First-principles data

Q: What does r²SCAN+rVV10 with HSE06 band edges give for the cubic GeTe(111)/Sb2TeSe2(0001) interface?
A: The valence band offset Ev(GeTe) − Ev(Sb2TeSe2) is 0.850 eV and the conduction band offset Ec(GeTe) − Ec(Sb2TeSe2) is 0.627 eV.

Q: What does r²SCAN+rVV10 give for SiC(110) (F-43m)/Mg3Sb2(0001)?
A: The separation work is 1.64 J m⁻², the d_min (film–substrate) is 2.11 Å and the interface dipole is 2.35 eV.

Task: estimate the r²SCAN+rVV10 result for ZnV2O6(001)/BaAu2O4(110), coincidence cell 2.
Answer: separation work 0.845 J m⁻², d_min (film–substrate) 1.70 Å and interface dipole 0.191 eV

Task: estimate the r²SCAN+rVV10 with HSE06 band edges result for monolayer InSe on Ru(10-10) (remark: the sheet didn't stay whole; this method failed a lab check: a barrier's change between two contacts, against spectra).
Answer: n-type SBH 1.07 eV and p-type SBH 1.35 eV